* CsMnAsO4 (No. 62): PBE+U energy of formation -2.02 eV/atom
* TiIrAl (No. 156): PBE elastic Debye temperature 318.0 K
* LiCuIn2 (No. 216): revPBE energy of formation 0.02 eV/atom
* PbCdSn2S4 (No. 12), -0.75% biaxial strain in the (100) plane: PBEsol lattice constant a 13.38 Å, lattice constant b 4.020 Å, lattice constant c 7.021 Å, density 6.126 g/cm³, mean distance to the nearest neighbour 2.765 Å, shortest distance from Cd to its first shell of neighbours 2.743 Å